First-principles data

According to DFT-LDA, As2CaMn2 [#164] (remark: not the ground state) has a volume of 17.6 Å³ per atom.

At the r²SCAN level, CoLaP [#109] ((001) biaxial strain, ε = +1.6%) shows a volume of 19.1 Å³ per atom.

According to r2SCAN+D3(BJ), ordered Al0.5In0.5SiS3 [#8] (uniaxial [100] strain of +2.4%) has a lattice constant a of 12.42 Å, a lattice constant b of 3.461 Å, a lattice constant c of 9.795 Å, a density of 3.083 g/cm³, a mean distance to the nearest neighbour of 2.218 Å and a shortest distance from In to its first shell of neighbours of 2.646 Å.

According to GGA-PBEsol, Ba2OS [R-3m] (remark: without LO-TO splitting) has a highest zone-center phonon frequency of 290 cm⁻¹.

According to GGA-PBEsol, AlBGaInP4 [#6] has a lowest optical phonon at the zone centre (negative if imaginary) of 57.75 cm⁻¹.

At the GGA-PBEsol level, PtSiTi [#62] shows a formation energy of -1.08 eV per atom.

At the WC level, InSeY2 [#166] (remark: doubtful: it includes the strain energy of another functional's geometry) shows a formation energy of -1.17 eV per atom.

According to HSE, HfLa2N [#71] has a density of states within about 0.2 eV of the Fermi level of 0.491 states/eV per atom, a mean Fermi velocity of 4.454 10⁵ m/s, a shear modulus (Hill average) of 33.44 GPa, a Young's modulus (Hill average) of 84.41 GPa, a Poisson's ratio (Hill average) of 0.262 and a longitudinal speed of sound in a polycrystal of 3.731 km/s.